r2SCAN predicts that an O atom (bonded to 4 Zn; 3.82 Å from the defect) at interstitial H (charge -1; as a hydroxyl; nearest metals Zn at 2.3 Å, Zn at 2.5 Å, Zn at 2.5 Å, Zn at 2.5 Å and In at 2.8 Å) in indium zinc oxide (amorphous, 1 In per 5 Zn) (remark: not checked against measurements; a learned potential made the glass; it may ionize in a larger cell; metals trap two of the electrons, and in HSE06 such forms are almost never as stable as charge +1; includes a lasting rearrangement of the glass; without the cell's charged background, about 0.2 eV higher per unit of positive charge; with the core hole its sign may differ) has an initial-state O 1s binding-energy shift (relative to its element's mean in the defect-free film) of -0.24 eV and an initial-state O 1s binding-energy shift (relative to the same atom without the defect) of -0.01 eV.
r2SCAN+rVV10 gives the ligand transfer F* + BCl3 → Cl* + BFCl2, which hands Cl to a top Ga atom (originally bonded to 3 F and 2 O) on surface-fluorinated β-Ga2O3(010), 11.6 F nm⁻² (cell area 1.37 nm²) (remark: not checked against measurements; the surface is metastable, as it has a lower form) an energy of the most strongly bound state found (relative to the separated reactants) of -1.93 eV.
ωB97M-V//ωB97X-D3(BJ) predicts that the reactant complex of the gas-phase ligand exchange Cu(P(CH3)3)(acac) + BH3 → CuH(P(CH3)3) + BH2OC(CH3)(CHC(CH3)(O)) (singlet; acac: acetylacetonate) (remark: not checked against measurements) has an enthalpy at 298 K relative to the separated reactants of -116.5 kJ/mol.
r2SCAN ΔSCF on r2SCAN+rVV10 geometries predicts that a Zr atom (in Cl3Zr; bonded to 3 Cl, and to 2 O of the surface) of reacted ZrCl4 (split into Cl3HOZr (with OH from the slab, on O) and Cl (on Ge)) on Ge(100)-(2×1), with one OH and one H on each dimer, and every OH on the same side of the row (coverage 0.78 per nm²) (remark: not checked against measurements; other products may be lower; less sure, as electrons probably drifted into a level that the hole pulls down; less sure for a transition metal in a compound) has a core-level Zr 3d5/2 binding-energy shift (relative to Zr bonded to 4 Cl in gaseous ZrCl4) of -2.51 eV and a final-state (screening) part of the Zr 3d5/2 shift (relative to Zr bonded to 4 Cl in gaseous ZrCl4) of -1.40 eV.
optB88-vdW//rev-vdW-DF2 gives CoCl2 adsorbed on the CH3-precovered (6.6 nm⁻²), Al/Co-terminated CoAl(110) surface (A = 0.91 nm²) (remark: the same calculation in rev-vdW-DF2 missed its lab check on clean surfaces; the layer rearranges into a higher form than its reference, and a lower one may exist) an adsorption energy (negative if bound) of -2.15 eV.
DD-PBE0 on HSE06 geometries predicts that a complex of a Mg substitutional on Si and a vanadium substitutional on Si in 4H-SiC (4H polytype, charge -2, spin 1/2, on the quasi-cubic site of Si and the quasi-cubic site of Si, about C1 symmetry, nucleus: Mg with 4 C at 2.08 to 2.11 Å, part of the defect, 3.04 Å from the atom with the most spin) has a quadrupole coupling eQVzz/h of ²⁵Mg of 4.44 MHz and a net spin on the atom (in its Voronoi cell) of -0.004 electrons.
transition-state theory with Eckart tunneling on ωB97M-V//ωB97X-D3(BJ) gives the gas-phase ligand exchange SiH2I2 + SiH(CH3)3 → SiH3I + SiI(CH3)3 (remark: not checked against measurements; part of the path wasn't followed, so the barrier may be higher) a log10 of the reaction probability per collision (100 °C, high-pressure limit) of -24.1, a log10 of the reaction probability per collision (200 °C, high-pressure limit) of -20.1, a log10 of the reaction probability per collision (300 °C, high-pressure limit) of -17.5 and a log10 of the reaction probability per collision (400 °C, high-pressure limit) of -15.6.
optB86b-vdW on r2SCAN geometries gives Ta on Ti's site in TiB2 (P6/mmm) (remark: not checked against measurements; may not be converged with the cell's size) a solution energy (against bulk Ta and bulk Ti) of 0.81 eV.
r2SCAN gives Nb diffusion by exchange with a vacancy in IrSi (Pnma) (Ir-substitutional, in a pair with V_Ir, axes chosen so that c > a > b) (remark: not checked against measurements) a solute-vacancy binding energy (positive if they attract) of 0.18 eV.
r2SCAN gives a freestanding 1.24-nm-thick (111)-oriented thin film of TiSi2 (Fddd) (axes labelled so that a is shortest and c longest, 20-layer slab, both surfaces Si-terminated, cut plane 0.28 Å above the next Si layer, 4.4 O atoms/nm² in an ordered overlayer on the upper surface, T = 300 K, transport along [1-10]) (remark: not checked against measurements; partly reconstructed from the ideal cut) a ballistic conductance per width (Fermi level shifted by -0.2 eV) of 7.28 G₀/nm, a ballistic conductance per width (Fermi level shifted by -0.1 eV) of 6.66 G₀/nm, a ballistic conductance per width (Fermi level shifted by +0.1 eV) of 6.07 G₀/nm and a ballistic conductance per width (Fermi level shifted by +0.2 eV) of 5.14 G₀/nm.
PBEsol at r2SCAN's lattice gives V_Be–H_i in alpha-BeO (charge -1, Cs symmetry, local vibrational mode: the highest of 3, mainly a stretch of O-H) a harmonic wavenumber of 2978 cm-1.
PBEsol predicts that ordered Zn-for-W substitution (1 per 16 W sites) in W (Im-3m) (charge-neutral W15Zn cell with Pm-3m symmetry, uniaxial tensile loading along [100], all other stress components relaxed to zero) has a true tensile stress (at 1% tensile strain) of 3.62 GPa, a true tensile stress (at 2.5% tensile strain) of 8.58 GPa, a true tensile stress (at 5% tensile strain) of 15.5 GPa, a true tensile stress (at 7.5% tensile strain) of 20.5 GPa, a true tensile stress (at 10% tensile strain) of 23.0 GPa and a true tensile stress (at 12.5% tensile strain) of 23.8 GPa.
r2SCAN+rVV10//rev-vdW-DF2 gives the reaction CH3CH2I* → C2H5* + I* on Rh(111) precovered with 1.9 acac per nm² (1.57 nm² cell, acac: acetylacetonate) (remark: the same calculation in rev-vdW-DF2 missed its lab check on clean surfaces' barriers; the slab's lower magnetic state isn't used) an activation barrier from the adsorbed reactant of 0.37 eV and a reverse activation barrier from the separately adsorbed products of 2.02 eV.
HSE06 gives the point defect Mg_Sc in cubic Sc2O3 (Sc site with O coordination number 6 and average bond distance 2.12 Å, supercell moment 2 μB for charge +1, 1 μB for charge 0) (remark: the same atoms are lower as another defect; from an extrapolated curve; such values missed their lab check) a relaxation energy (charge +1, from the geometry of charge 0) of 0.95 eV and a Huang Rhys factor (charge +1, from the geometry of charge 0) of 20.
G0W0@ωB97X-D3(BJ)//ωB97X-D3(BJ) predicts that gaseous RuH(PF3)4 (name: hydridotetrakis(trifluorophosphine)ruthenium) (remark: not checked against measurements) has a binding energy of occupied level 7 (counted from the highest, with levels of like energy grouped) of 11.3 eV, a binding energy of occupied level 8 (counted from the highest, with levels of like energy grouped) of 12.8 eV, a binding energy of occupied level 9 (counted from the highest, with levels of like energy grouped) of 13.7 eV, a binding energy of occupied level 10 (counted from the highest, with levels of like energy grouped) of 14.1 eV, a binding energy of occupied level 11 (counted from the highest, with levels of like energy grouped) of 14.2 eV and a binding energy of occupied level 12 (counted from the highest, with levels of like energy grouped) of 14.7 eV.
ωB97M-V/SMD//B3LYP-D4 with 12 explicit outer waters predicts that TaO(C2O4)(OH)3²⁻ (aq) (octahedral, singlet, ligand bound by 2 carboxyl O; ligand, in any protonation state: oxalate) has a total intrinsic atomic orbital charge on the outer waters of -0.43 e.
PBEsol + defect scattering theory predicts that an added Cl atom in RhSi (Pnma) (kick-out configuration on an Si site) (remark: not checked against measurements; only the initial slope, as a whole at.% may add far less; less reliable, as a host atom has left its site; may depend on the cell's size) has a residual resistivity in the dilute limit (averaged over directions) of 241 μΩ cm per at.%.
HSE06 ΔSCF on r2SCAN geometries gives a Ga atom (neighbours O at 1.89, 1.89, 1.94, 2.04 and 2.04 Å; nearest metal Ga at 3.08 Å; 3.77 Å from the defect) at interstitial H (charge +1; as a hydroxyl; nearest metals In at 2.6 Å, In at 2.8 Å, In at 2.8 Å, Ga at 3.3 Å and In at 3.6 Å) in indium gallium oxide (amorphous, 2 In per 1 Ga) (remark: not checked against measurements; a learned potential made the glass; without the cell's charged background, about 0.2 eV higher per unit of positive charge) a core-level Ga 2p binding-energy shift (relative to its element's mean in the defect-free film) of 0.11 eV.
r2SCAN predicts that N on As's site at the Ga core of the perfect 60° dislocation in GaAs (F-43m) (Burgers vector 1/2⟨110⟩, line along ⟨110⟩, glide plane (111), core structure: glide set, with a 5/7 ring and a single period, one defect per 16.0 Å of line) has a distance from N to its nearest atom (in the bulk, charge 0) of 2.07 Å, a Löwdin charge of N (in the bulk, charge 0) of -0.71 e and a relaxation volume (in the bulk, charge 0) of -29.3 Å³.
harmonic transition-state theory on rev-vdW-DF2 gives the dissociation of adsorbed HCOOH into adsorbed COOH and H on CH2CHCH2-precovered Ru(0001) (2.9 CH2CHCH2 per nm²) (A = 1.02 nm²) (remark: this method missed its lab check on clean surfaces' barriers; any barrier to entering the layer is left out) a log10 of the reaction probability per collision from the gas (300 °C, if the layer doesn't block it) of -0.1.
r2SCAN+rVV10 with HSE06 band edges gives As-site Br in tetragonal Al2SbAs (P-4m2) (ordered alloy) (remark: a further charge may be stable) a highest stable charge of 2 e and a lowest stable charge of 0.00 e.
PBEsol at r2SCAN's lattice predicts that the point defect Na_Ga in GaN (charge 0, Cs but nearly C3v symmetry, local vibrational mode: the highest of 4, mainly a stretch of N-Na, in a phonon gap) (remark: its lab check passed, but had no case like this) has a harmonic wavenumber of 474 cm-1.
r2SCAN ΔSCF on r2SCAN+rVV10 geometries predicts that a Cl atom (in CH3AlClO3; bonded to Al; accepting an H bond from O) of the adsorbed product of the step O-AlMeCl* + O3 → O-AlCl(OOOMe)* (earlier: AlMe2Cl monomer binds at O-H and loses Me as CH4) on hydroxylated (0001) surface of α-Al2O3 with a bridging OH density of 15.3 nm⁻² (θ = 0.73 nm⁻²) (remark: not checked against measurements; the product may have lower forms) has a core-level Cl 2p3/2 binding-energy shift (relative to Cl bonded to Al in gaseous AlMe2Cl) of -2.92 eV, an initial-state part of the Cl 2p3/2 shift (relative to Cl bonded to Al in gaseous AlMe2Cl) of -1.85 eV and a final-state (screening) part of the Cl 2p3/2 shift (relative to Cl bonded to Al in gaseous AlMe2Cl) of -1.07 eV.
B2GP-PLYP-D3(BJ)//ωB97X-D3(BJ) gives the gas-phase ion-pair formation e⁻ + Pt(CO)3(SMe2) → Pt(CO)2(SMe2)⁻ + CO⁺ + e⁻ (remark: not checked against measurements) a thermochemical threshold energy at 0 K of 14.32 eV.
LAK on r2SCAN geometries predicts that a Ga atom (bonded to 5 O; to 4 O without the defect; 2.59 Å from the defect) at interstitial H (charge +1; as a hydroxyl; nearest metals Ga at 2.4 Å, Zn at 2.5 Å, Ga at 2.6 Å, Ga at 3.0 Å and Ga at 3.1 Å) in gallium zinc oxide (amorphous, 2 Ga per 1 Zn) (remark: such values missed their lab check; a learned potential made the glass) has a quadrupole coupling C_Q of ⁷¹Ga of -18.8 MHz.
HSE06 on r2SCAN geometries predicts that a Ga atom (bonded to 5 O; 3.87 Å from the defect) at interstitial H (charge -1; as a hydroxyl; nearest metals Ga at 2.4 Å, Ga at 2.7 Å, In at 2.7 Å, Ga at 2.8 Å and In at 3.2 Å) in indium gallium oxide (amorphous, 1 In per 5 Ga) (remark: such values missed their lab check; a learned potential made the glass; it may ionize in a larger cell; metals trap two of the electrons, and in HSE06 such forms are almost never as stable as charge +1; the sign means little, as η is near 1) has a quadrupole coupling C_Q of ⁷¹Ga of 10.8 MHz.
r2SCAN gives an added carbon atom in amorphous Ta75Si25 (in one cell, at the highest saddle of the easiest endless path, with nearby atoms Si 2.02, Ta 2.05, Ta 2.06, Ta 2.13, Ta 2.45 Å away, without zero-point energy) (remark: not checked against measurements; for H in metallic glasses such barriers are mostly above the measured ones; a learned potential made the glass) an activation energy of permeation (per atom, from diamond) of 0.69 eV and an activation energy of diffusion of 2.55 eV.
LAK on r2SCAN geometries predicts that an O atom (bonded to 1 In, 1 Ga and 1 Zn; 3.44 Å from the defect) at an O vacancy holding one H (charge +1; as H on metal; the missing O was bonded to 2 Ga; nearest metals Ga at 1.8 Å, Ga at 2.4 Å, Zn at 2.7 Å, Ga at 2.9 Å and Zn at 3.0 Å) in amorphous 1:4:1 indium-gallium-zinc oxide (remark: such values missed their lab check; a learned potential made the glass) has a quadrupole coupling C_Q of ¹⁷O of 5.50 MHz.
r2SCAN predicts that the point defect Te_O in bixbyite In2O3 (spin-polarized, total moment 0 μB at charge state +6 and 1 μB at charge state +5, not the lowest-energy structure but a metastable one at charge state +6) (remark: it has rearranged away from the named sites; a lower state was found; one charge is never the lowest (negative U); an unsure charge correction) has a mass-weighted displacement ΔQ between the charge states (+6/+5) of 7.09 amu^½ Å and a largest displacement of an atom between the charge states (+6/+5) of 0.60 Å.
ωB97X-D3(BJ) predicts that the product complex of the gas-phase silylation Ru(CH2CHCH2)2(cod) + Si2H6 → Ru(CH2CHCH2)(SiH3)(cod) + SiH3CH2CHCH2 (singlet; cod: 1,5-cyclooctadiene) has an entropy at 298 K and 1 bar relative to the separated reactants of -168.5 J/(mol K), a C-Si distance (shorter additional bond between the two reactants) of 2.64 Å, a C-Si Mayer bond order (shorter additional bond between the two reactants) of 0.20, a C-Si distance (longer additional bond between the two reactants) of 2.69 Å, a C-Si Mayer bond order (longer additional bond between the two reactants) of 0.14 and a total Hirshfeld charge on the first reactant's atoms of 0.12 e.
LAK on r2SCAN geometries predicts that an O atom (bonded to 2 In and 2 Zn; 3.24 Å from the defect) at an O vacancy holding two H (charge +2; as one H on metal and a hydroxyl; the missing O was bonded to 3 In and 1 Zn; nearest metals Zn at 1.7 Å, In at 2.0 Å, In at 2.6 Å, In at 3.0 Å and In at 3.6 Å) in indium zinc oxide (amorphous, 1 In per 3 Zn) (remark: such values missed their lab check; a learned potential made the glass; the sign means little, as η is near 1) has a quadrupole coupling C_Q of ¹⁷O of -1.94 MHz.
r2SCAN+rVV10 gives an antiparallel-stacked AlSe bilayer (GaSe structure) in AbbA/CbbC stacking (stacking listed bottom to top, anions in uppercase) (remark: not checked against measurements) an energy relative to AbbA BaaB stacking of 2.72 meV per unit cell.